formula & symmetry & theory & result \\
\hline
triclinic bismuth ruthenium oxide (BiRuO$_{5}$) & P1, #1 & r2SCAN+rVV10 & NN Ru–O separation 1.75 Å; NN Bi–O separation 2.11 Å \\
rhombohedral La$_{2}$GeI$_{2}$ & R$\bar{3}$m, #166 & r2SCAN+rVV10 & NN La–Ge separation 3.08 Å; NN La–I separation 3.30 Å \\
cubic mercury aluminum sulfide (HgAl$_{2}$S$_{4}$) & Fd$\bar{3}$m, #227 & DFT-r2SCAN & NN Al–S separation 2.43 Å; NN Hg–S separation 2.50 Å \\
tetragonal GdOBr & P4/nmm, #129 & r2SCAN+rVV10 & NN Gd–O separation 2.26 Å; NN Gd–Br separation 3.18 Å \\
cubic double perovskite Pb$_{2}$ScTaO$_{6}$ & - & DFT-r2SCAN & NN Ta–O separation 1.98 Å; NN Sc–O separation 2.08 Å; NN Pb–O separation 2.88 Å \\
monoclinic lithium niobium oxide (Li$_{3}$NbO$_{4}$) & P2/c, #13 & DFT-r2SCAN & NN Nb–O separation 1.88 Å; NN Li–O separation 2.06 Å \\
pyrochlore Ca$_{2}$Ir$_{2}$O$_{7}$ & - & DFT-r2SCAN & NN Ir–O separation 1.95 Å; NN Ca–O separation 2.21 Å \\
orthorhombic InSbSe$_{3}$ & Pnma, #62 & r2SCAN+rVV10 & NN Sb–Se separation 2.64 Å; NN In–Se separation 2.68 Å \\